Compound  System  Theory  Remark  Result
Si  Be_i, charge +2, atom: Si with 4 Si at 2.38 Å and 1 Be at 2.40 Å, 2.4 Å from the defect  HSE06 ΔSCF on r2SCAN geometries  such values missed their lab check; one k-point can split like atoms by about 0.3 eV; the frozen core may make Si's shifts 10 to 20% too large  ΔEB(Si 2p) relative to the perfect crystal 0.96 eV
SiO2 on 3C-SiC(001)  Si atom (bonded to 2 O at 1.57 to 1.65 Å and 2 C at 1.87 Å; 0.8 Å into the 3C-SiC from the interface) in a stack  HSE06 ΔSCF  atoms' shifts narrowly missed their lab check; one small model of the interface; the frozen core made Si's shifts 12% too large in test molecules  core-level Si 2p binding-energy shift (relative to the mean line inside the 3C-SiC) 0.92 eV
SiO2 on Si(111)  Si atom (bonded to 4 Si at 2.31 to 2.54 Å; 2.5 Å from the defect's centre; 1.6 Å into the Si from the interface) at interstitial H (charge -1; 0.6 Å into the amorphous SiO2 from the interface) in a stack  HSE06 ΔSCF  atoms' shifts narrowly missed their lab check; one small model of the interface; the frozen core made Si's shifts 12% too large in test molecules  defect-induced shift in the Si 2p binding energy of the same atom -1.27 eV